DFT results

Formula, Symmetry, Case, Theory, Result
Al2AsSb, R3m, "neutral Sb vacancy, 28-atom cell, from the pure elements", PBE, formation energy 2.91 eV
YbTe, -, "(001) thin film, thickness of about 12 Å, with substitution of the outermost Yb by Zn", PBEsol, work function 5.28 eV